First-principles data

formula, space group, case, theory, remark, result
[Bi(H2O2)(OH)(H2O)4]²⁺ complex in water, -, "distorted pentagonal pyramidal, singlet, ligand bound by 1 OH, protonated at O and coordinated O; ligand, in any protonation state: peroxide", B3LYP-D4/C-PCM with no outer waters, -, distance from the most positive H to its bonded O atom 0.973 Å; vibrational ZPE 366.7 kJ mol⁻¹; bismuth coordination number (CN) 6
4H-SiC, P6_3mc, "Ni_{Si}, ground-state structure at each charge state q", DD-r2SCAN, not checked against measurements, acceptor ionization energy (0/-) 1.04 eV; pressure coefficient of ε(0/-1) − EV 7 meV/GPa; ∂(E_CBM − ε(0/-1))/∂P -4 meV/GPa
wurtzite Al0.67Sc0.33N(0001) film sandwiched between N-terminated TaN(111) electrodes under short-circuit conditions, -, "8 cation layers thick, ordered alloy with minority cations in zigzag chains, rock-salt TaN strained to match the film, abrupt interfaces, single domain", PBEsol on r2SCAN+rVV10 geometries, the same calculation in r2SCAN+rVV10 missed its lab check; the electrode is strained by up to 5.4%; an electrode reconstructed; includes any change in the interface's bonding, electron barrier with polarization pointing away from the electrode minus that with it pointing toward the electrode 0.07 eV
amorphous SiO2 surface bearing 4.1 OH groups per nm², -, "reaction O-H* + Mo(PhEt)2 → O-Mo(PhEt)(PhEt·H)* (Mo(PhEt)2 = bis(ethylbenzene)molybdenum), supercell area 1.45 nm², p_gas = 10 Pa", transition-state theory on r2SCAN+rVV10, "this method missed its lab check on sticking probabilities; a lower path may exist; an approximate top, which may be no true saddle; one patch of a glass that a learned potential made; the slab has a lower form", "Arrhenius parameter Ea for the rate constant from the adsorbed state at 250 °C 1.12 eV; base-10 logarithm of the Arrhenius A factor for reaction from the adsorbed precursor state in s⁻¹ at 250 °C 12.7; log10 of the surface reaction rate constant relative to the adsorbed state, k in s⁻¹, T = 250 °C 1.9; decadic logarithm of the reverse reaction rate constant, k in s⁻¹, at 250 °C 3.8; lg(rf / s⁻¹) per site, reverse reaction excluded, T = 250 °C -1.8"
InN, P6_3mc, "Mn on In's site at the inversion domain boundary of the type IDB* on (10-10), charge state -1", r2SCAN, not checked against measurements; the charge may not stay on the guest, "E_seg at the site nearest the fault plane, negative for binding -0.063 eV"
Mo substituting for Si at the coincidence interface of tetragonal MoSi2(110) with Ti(0001), -, "area per antisite 0.71 nm², commensurate at 4:9 surface cells, twist angle of 0.1°, in-plane strains of 2.8% and 2.5% in Ti", PBEsol, "the same calculation in r2SCAN missed its lab check; an idealized interface, with no sites tried inside the Ti; a lower, rearranged form isn't counted; the conductor would break within itself first", "Rice–Wang ΔW_sep per antisite atom (MoSi2 fracture surface, < 0 embrittling) -0.62 eV"
"monoclinic HfO2, space group P21/c, with Si on 3.12% and Ti on 3.12% of cation sites", -, "zero external stress, random alloy modelled by one Hf30SiTiO64 SQS", r2SCAN, not checked against measurements, "smallest of the three pseudocubic lattice parameters 5.097 Å; intermediate axis length of the pseudocubic unit cell 5.138 Å; max(apc, bpc, cpc) 5.315 Å"
free pair of neutral rubidium and tungsten atoms, -, "lowest-energy state found, zero impact parameter, as a function of c.m. collision energy", scalar-relativistic LDA, "not checked against measurements; lacks spin-orbit coupling, which matters here", turning-point distance for a collision energy of 1 eV 2.147 Å; turning-point distance for a collision energy of 3 eV 1.978 Å; turning-point distance for a collision energy of 10 eV 1.720 Å; turning-point distance for a collision energy of 30 eV 1.469 Å; turning-point distance for a collision energy of 100 eV 1.182 Å